Task: estimate the rev-vdW-DF2 result for adsorbed CH2C(O)CHCO on Rh(100) (remark: this method missed its lab check).
Answer: E_form (ref. CH4(g), H2O(g), H2(g)) 3.48 eV

Q: What does RPBE//rev-vdW-DF2 give for HCOO on Mo(110) with 3.6 preadsorbed PF3 per nm² (surface cell area 1.12 nm²) (remark: the same calculation in rev-vdW-DF2 missed its lab check on clean surfaces)?
A: The E_form (ref. H2O(g), CH4(g), H2(g)) is 0.88 eV and the ΔE_ads relative to the clean surface (positive = weaker adsorption) is -0.10 eV.

Task: estimate the optB88-vdW//rev-vdW-DF2 result for HCO coadsorbed with acac on Ru(10-15) (acac preadsorbed at 1.8 nm⁻²) (1.69 nm² cell, acac: acetylacetonate) (remark: the same calculation in rev-vdW-DF2 missed its lab check on clean surfaces).
Answer: E_form (ref. CH4(g), H2O(g), H2(g)) 0.60 eV

Q: What does RPBE//rev-vdW-DF2 give for CH2CH2I adsorbed on Ir(111) precovered with 7.8 Cl per nm² (1.03 nm² cell) (remark: the same calculation in rev-vdW-DF2 missed its lab check on clean surfaces; the search may have missed a lower arrangement of the layer)?
A: The E_form (ref. CH4(g), HI(g), H2(g)) is 3.49 eV and the ΔE_ads relative to the clean surface (positive = weaker adsorption) is 1.70 eV.